Simulation summary

formula; space group; functional; electronic DOS at the Fermi energy [per eV per atom]
Sc3MgHf2; P4/mmm; r2SCAN meta-GGA; 1.03
CrCoRh6; P4/mmm; r2SCAN meta-GGA; 0.89